First-principles data

When the (100) surface of TeSe (space group C2) (16.5 Å film) is calculated with PBE, the ionization potential is 5.3 eV.

We ran MACE-MPA-0 (machine-learned potential) on Au3CuSn4 (space group P-3m1) and found that its bulk modulus is 71 GPa.

We ran LDA on Pb(Al) in tetragonal AlBN2 (space group P-4m2, #115) (on 1 of 8 sublattice sites) and found that its calculated widest gap near the Fermi level is 2.178 eV and its calculated gap between filled and empty levels is 0.072 eV.

When cubic BeAlCo2 (space group Fm-3m, #225) is calculated with PBE+rVV10L (remark: doubtful: it includes the strain energy of another functional's geometry), the energy of mixing from BeCo and AlCo in the Pm-3m structure is 39.34 meV/atom.

We ran LDA on V(Pt)^× in rhombohedral PtCu4 (space group R-3m, #166) (35-atom supercell) and found that its density of states within about 0.4 eV of the Fermi level is 0.354 states/eV per atom.

We ran PBE on the (11-20) surface of MoSiC2 (space group P63mc) (4.7 Å film) and found that its surface energy is 1.7 J/m2.

When a two-dimensional crystal of monoclinic Sn2S3Se (space group Cm, #8) (2L) is calculated with PBE+D3 (remark: doubtful), the ionization potential is 6.1 eV.

When Fe3Pt2Ni3 (space group P-4m2) is calculated with MACE-MPA-0 (machine-learned potential), the formation energy is -0.1 eV/atom.